When aqueous-phase Zn(OH)(H2O)2-OGa(OH)2(H2O) (prior to attack on the bond marked by the dash) is calculated with B3LYP-D4/C-PCM, the Zn–O distance to the leaving group is 2.011 Å.